{"formula": "Y3AlN", "sg": "Pm-3m", "case": "Ge incorporated on the Al sublattice, 1 out of 7", "xc": "GGA-PBEsol", "substitution energy [eV]": -0.59}
{"formula": "Ti2W7", "sg": "P-3m1", "case": "Ta incorporated on the W sublattice (next to 4 Ti and 10 W), 1 out of 28", "xc": "LDA", "remark": "doubtful: it includes the strain energy of another functional's geometry", "substitution energy [eV]": 0.19}